First-principles data

Task: estimate the r2SCAN+rVV10 result for the reaction Si-O + H2O → Si-OH + H-O of one molecule with one Si-O bond in 7 at.% F-doped silica glass (SiOF) modeled as Si36F8O68 (for cleavage of one 1.63 Å bond chosen for its low transition- and final-state energies, with attack on Si bound to 4 O and the leaving O bridging 2 Si at 123°) (remark: the glass is a bond-switching model).
Answer: zero-point correction ΔE_ZPE for the intact molecule adjacent to the bond before reaction (vs. isolated molecule and pristine glass) 0.09 eV, ZPE correction to the barrier measured from the separated reactants (free gas and empty glass) 0.01 eV and ZPE correction to the reaction energy (from the gas-phase molecule and pristine glass) 0.11 eV

Q: What does DFT-LDA give for a 3-layer stack of InSe in AbbA BaaB AbbA stacking (stacking sequence read from the bottom up, capital letters denote anions) (remark: not checked against measurements)?
A: The average electrostatic potential at the atoms of layer 2 relative to those of layer 1 (layers numbered from the bottom) is 15.9 mV and the average electrostatic potential at the atoms of layer 3 relative to those of layer 2 (layers numbered from the bottom) is -15.8 mV.

Task: estimate the hybrid DFT (HSE06) result for Al on Ga's site next to a vacancy of Ga in wurtzite GaN [P63mc] (charge 0, spin 3/2, about Cs symmetry, nucleus: N with 3 Ga at 1.92 to 1.93 Å, with the most spin, mean of 2 alike).
Answer: isotropic hyperfine parameter A_iso of ¹⁴N 12.6 MHz, ¹⁴N anisotropic hyperfine constant b (A∥ = a + 2b) 10.9 MHz, ¹⁴N quadrupole coupling constant e²qQ/h 3.26 MHz, asymmetry parameter η 0.04, atomic spin population (Voronoi partitioning) 0.710 electrons and s-orbital spin population in the atom's PAW sphere 0.022 electrons

Task: estimate the DFT (PBEsol) result for a free-standing (111) slab, 0.8 nm thick, of cobalt (Co) [Fm-3m] ([10-1] transport, 4 ML slab, 300 K) (remark: not checked against measurements; a lower magnetic state may have been missed).
Answer: conductance per unit width in the ballistic limit 13.2 G₀/nm, ballistic conductance per unit cross-sectional area 1.28 ×10¹⁵ S/m², area-normalized ballistic conductance relative to bulk 0.768, (σ/τ)/(σ/τ)_bulk at equal constant τ 0.892 and majority-spin ballistic conductance fraction G_maj/(G_maj + G_min) 43 %

Task: estimate the rev-vdW-DF2//r2SCAN+rVV10 result for the reaction MoCl5 → MoCl4* + Cl* at a full inhibitor layer of acetic acid (bound by AcOH + OH* → C2H3O2* + H2O; 6.7 per nm²) on amorphous HfO2 with 6.7 OH per 100 Å² of surface (in-plane cell area 1.19 nm²) (remark: not checked against measurements; from a constrained structure, not a true saddle; one patch of a glass that a learned potential made).
Answer: ΔE‡ relative to the separated reactants 3.81 eV, energy barrier with respect to the adsorbed state 4.99 eV and ΔETS = ETS(with inhibitor) − ETS(without inhibitor), best site on each surface 5.97 eV

Q: What does PW6B95-D3(BJ)//ωB97X-D3(BJ) give for the gas-phase reaction HfCp2Cl2 + C6H5OH → Hf(OC6H5)Cp2Cl + HCl (second reactant: a molecular model of a phenolic hydroxyl; surface modeled: an oxidised carbon mask, or a resist) (remark: not checked against measurements; the saddle lies below the separated products)?
A: The enthalpy of the singlet transition state relative to the separated reactants at 298 K is 17.8 kJ mol⁻¹.

Task: estimate the HISS result for a single oxygen vacancy flanked by 2 N that substitute for 2 O, near the interface of amorphous HfO2 on amorphous In2O3 (at a depth of 2.0 Å in amorphous HfO2 from interface 1) (remark: one site in one model; shallow levels aren't counted; a nearby site is lower; a lower state of another sort isn't counted; includes a wider rearrangement of the stack).
Answer: energetically favored charge state with the Fermi level at the top of the valence band of amorphous In2O3 4 e and stable charge state at the CBM of amorphous In2O3 0.00 e

Task: estimate the RPBE on rescaled r2SCAN geometries result for a free-standing (111) slab, 0.62 nm thick, of nickel disilicide (NiSi2) [Fm-3m] (6-atomic-layer slab, both surfaces Si-terminated, unrelaxed spacing of 0.78 Å to the subsurface Ni layer, ordered N adlayer (8 atoms/nm²) on the top surface, T = 300 K, transport along [1-21]) (remark: not checked against measurements).
Answer: width-normalized ballistic conductance at ΔEF = -0.2 eV 4.97 G₀/nm, width-normalized ballistic conductance at ΔEF = -0.1 eV 4.68 G₀/nm, width-normalized ballistic conductance at ΔEF = +0.1 eV 4.15 G₀/nm and width-normalized ballistic conductance at ΔEF = +0.2 eV 3.97 G₀/nm

Q: What does r2SCAN+rVV10 with HSE06 band edges give for Se at the Te position in alpha-molybdenum ditelluride (under the most favourable growth conditions for the dopant, Δμ_Se = -0.67 eV and Δμ_Te = 0 eV relative to the elemental phases) (remark: not checked against measurements)?
A: The charge-state 0 formation energy (EF at the VB maximum) is 0.09 eV and the formation energy for EF in the middle of the band gap is 0.09 eV.

Q: What does PBE0-D3(BJ)//ωB97X-D3(BJ) give for loss of neutral NH3 on electron ionization of gas-phase Hf(NH3) to leave Hf⁺ and 2 free electrons (remark: not checked against measurements; an atom's spin-orbit lowering may be too small)?
A: The thermodynamic energy threshold E_thr at 0 K is 7.24 eV.

Task: estimate the DFT (PBEsol) result for S at the Ta position in WC-type tantalum nitride (remark: a doubtful electronic state; not checked against measurements).
Answer: minimum principal component of the elastic dipole tensor (positive = expansive) 1.4 eV, median of the three elastic dipole tensor eigenvalues (positive when the crystal tends to expand) 3.8 eV and elastic dipole tensor, max. principal value (> 0 for expansion) 3.8 eV

Task: estimate the scalar-relativistic CCSD(T) result for a pair of neutral Ru and Bi atoms in vacuum (lowest state found, E(AB) − E(A) − E(B)) (remark: not checked against measurements).
Answer: interaction energy ΔE_int at 1 Å 313.2 eV and interaction energy ΔE_int at 1.1 Å 204.2 eV

Task: estimate the ωB97X-D3(BJ) result for the gas-phase oxidative addition Ru(tmm)(CO)2 + HI → RuH(tmm)I(CO)2 (tmm: trimethylenemethane) (remark: a species has a lower, rearranged form; a species is a high-lying triplet, not what would really form).
Answer: q_Hirshfeld(Ru) in the product 0.26 e

Task: estimate the r2SCAN-D4//PBE0-D3(BJ) result for the gas-phase reaction AsH2(hmds) → AsH + SiMe3(NHSiMe3) (hmds: bis(trimethylsilyl)amido) (remark: not checked against measurements; the products need a change of spin).
Answer: enthalpy of activation at 298 K (one step) 170.4 kJ mol⁻¹

Task: estimate the r2SCAN+rVV10 result for the reaction Si-H + HF → Si-F + H2 of one molecule with one Si-H bond in hydrogenated amorphous silicon carbon nitride (SiCN:H) with 21 at.% H (model composition Si46N32C26H28) (at one 1.49 Å bond picked for a low transition state, with the attacked Si bonded to 1 H, 1 N and 2 C, and the leaving H to 1 Si, at the transition state) (remark: the glass is a bond-switching model; other bonds change too; the highest of 2 saddles; a higher saddle may lie on the way).
Answer: net atomic charge on the attacked Si (Bader) 2.83 e, Bader charge of the leaving hydrogen -0.46 e, Bader charge of the fluorine from the molecule -0.77 e and Bader charge on the transferred H atom 0.42 e

Task: estimate the r2SCAN+rVV10 result for ZrO2 (polar orthorhombic Pca2₁) doped with Sr on 3.12% of the cation sublattice and charge-balanced by vacancies on 1.56% of O sites (biaxially strained (-2%) (001) film, single Zr31SrO63 SQS, coherent polarization reversal through the tetragonal structure).
Answer: mean anion displacement between the two polarization states, relative to the cations 0.541 angstrom and mean effective charge of an anion over its switching displacement -2.05 e